Computed values

We ran r2SCAN meta-GGA on self-trapped holes (a peroxide at charge +2) in amorphous In-Ga oxide (In:Ga = 1:5) (on atoms within a few Å of an O site at the top of the valence band, originally bonded to Ga at 1.77 Å, Ga at 1.79 Å) (remark: a learned potential made the glass; not checked against measurements, and a related check on crystals missed; a single hole may be bound too weakly; one site in one model; the holes would rather be in the valence band) and found that its trap depth Ec − Et (+1/+2) is 2.13 eV and its trap level Et − Ev (+1/+2) is -0.12 eV. We ran transition-state theory on r2SCAN+rVV10 on aniline adsorbed on Cl-terminated α-cristobalite SiO₂(101) (4.9 Cl/nm²) (1.63 nm² cell, gas at 10 Pa) (remark: not checked against measurements) and found that its log10(equilibrium coverage) of the molecularly adsorbed species at 250 °C, as a fraction of sites and with reactions neglected is -8.9. When F_O at the 180° (100) domain wall in tetragonal PbTiO₃ (with a and b clamped to SrTiO3, charge +1, defect at (0.5, 0, 0.5) of the non-polar parent's cell, one defect per 65 Å² of wall) is calculated with r2SCAN on r2SCAN+rVV10 geometries (remark: not checked against measurements; uncorrected for its images' field, which can attract the wall), the Eb to the domain wall (positive if attractive) is 0.092 eV and the abs(ΔE) between the two domains is 0.000 eV. We ran transition-state theory on rev-vdW-DF2//r2SCAN+rVV10 on the reaction C6H6N* + H* → aniline at a full inhibitor layer of aniline (bound by aniline + OH* → C6H6N* + H2O; 2.7 per nm²) on amorphous TiO₂ surface with an OH density of 4.1 nm⁻² (1.46 nm² cell) (remark: r2SCAN+rVV10 missed its lab check on layers' densities and losses; one patch of a glass that a learned potential made; the loss may only thin the layer) and found that its base-10 logarithm of the per-site net rate in s⁻¹ at 150 °C, assuming no competing reactions is 5.3, its base-10 logarithm of the per-site net rate in s⁻¹ at 250 °C, assuming no competing reactions is 7.7, its base-10 logarithm of the per-site net rate in s⁻¹ at 350 °C, assuming no competing reactions is 9.1 and its base-10 logarithm of the per-site net rate in s⁻¹ at 450 °C, assuming no competing reactions is 9.7. When CH₃CNHCH₂ adsorbed on the Ru(0001) surface is calculated with r2SCAN+rVV10//rev-vdW-DF2 (remark: the same calculation in rev-vdW-DF2 missed its lab check), the formation energy referenced to gas-phase CH₄, NH₃ and H₂ is 2.32 eV. When an O atom (bonded to C and Hf; one of 2 alike) of intact adsorbed Hf(OMe)4 on Mo(110) surface with a 1/2 ML (2×1) oxygen overlayer in threefold sites (coverage 0.89 per nm²) is calculated with RPBE ΔSCF on r2SCAN+rVV10 geometries (remark: not checked against measurements; the hole is probably overscreened in this small cell), the core-level O 1s binding-energy shift (relative to O bonded to C and Hf in gaseous Hf(OMe)4, after adding the adsorbate-free surface's work function) is -0.50 eV. We ran ωB97M-V//ωB97X-D3(BJ) on gaseous BClI (name: chloroiodoboron) and found that its B 2s character of the excess-electron orbital in the relaxed anion is 38 %, its B 2p character of the excess-electron orbital in the relaxed anion is 25 %, its I 5p character of the excess-electron orbital in the relaxed anion is 23 %, its Cl 3p character of the excess-electron orbital in the relaxed anion is 9 %, its weight of the relaxed anion's excess-electron orbital outside the span of the occupied free-atom shells is 6 % and its RMS orbital radius of the additional electron in the relaxed negative ion is 2.0 Å. When the Al[CH₃CH(CH₂)CH₃]3 adsorbate on the Al-terminated RuAl(100) slab is calculated with detailed balance with unit sticking on optB88-vdW//rev-vdW-DF2 (remark: the same calculation in rev-vdW-DF2 missed its lab check on binding energies), the log10 k_des (s⁻¹) at 200 °C is 2.4, the log10 k_des (s⁻¹) at 300 °C is 5.4 and the log10 k_des (s⁻¹) at 400 °C is 7.4.